DFT results

double perovskite Ca<sub>2</sub>GaTaO<sub>6</sub> by DFT-HSE06 (remark: without LO-TO splitting) => highest zone-center phonon 838 cm-1
Y<sub>6</sub>O<sub>6</sub>(CN<sub>2</sub>)<sub>2</sub>Te (No. 164) by a fit to the RPA's screening (on r²SCAN's bands) => inverse range of the screening 1.35 Å⁻¹